Computed values

InGaZnO4 (R3m) with Mn on 11.1% of the In sites (1.4×10²¹ cm⁻³), crystal with Ga and Zn in separate layers, periodic array of neutral dopants, at the undoped r2SCAN lattice, no spin-orbit coupling by TASK on r²SCAN geometries (remark: not checked against measurements) -> atom-projected weight of Mn at the conduction band edge E_C 0.7 %, exchange splitting of the conduction band minimum (minority minus majority spin) 0.027 eV